Task: estimate the r²SCAN result for PrVO4 (P21/c).
Answer: E_f -3.21 eV atom⁻¹